Calculations on interstitial H in amorphous Ga-Zn oxide (Ga:Zn = 2:1) (charge -1, with H bonded to Ga at 1.63 Å, Zn at 1.76 Å, and 2.52 Å from the nearest O) with r2SCAN meta-GGA (remark: a learned potential made the glass; this method's wavenumbers just missed their lab check) yield a harmonic ν_max of H of 1798 1/cm and a Bader atomic charge of H of -0.47 e.

With r2SCAN meta-GGA, we obtain for H interstitial in amorphous In-Ga-Zn-O (In:Ga:Zn = 5:1:6) (charge -1, with H bonded to Zn at 1.67 Å, In at 1.87 Å, Zn at 2.23 Å, and 2.57 Å from the nearest O) (remark: a learned potential made the glass; this method's wavenumbers just missed their lab check) a harmonic ν_max of H of 1634 1/cm and a Bader atomic charge of H of -0.45 e.

Calculations on an O vacancy filled by one H in amorphous InGaZnO4 (total charge +1, r(H–Zn)₁ = 1.57 Å, r(H–Zn)₂ = 1.82 Å, r(H···O) = 2.77 Å to the nearest O) with r2SCAN meta-GGA (remark: a learned potential made the glass; this method's wavenumbers just missed their lab check) yield a harmonic ν_max of H of 1717 1/cm and a Bader atomic charge of H of -0.36 e.

Calculations on an O vacancy holding one H in amorphous In-Ga-Zn oxide (In:Ga:Zn = 2:3:1) (charge -1, with H bonded to Ga at 1.62 Å, In at 2.27 Å, and 2.55 Å from the nearest O) with r2SCAN meta-GGA (remark: a learned potential made the glass; this method's wavenumbers just missed their lab check) yield a harmonic ν_max of H of 1615 1/cm and a Bader atomic charge of H of -0.48 e.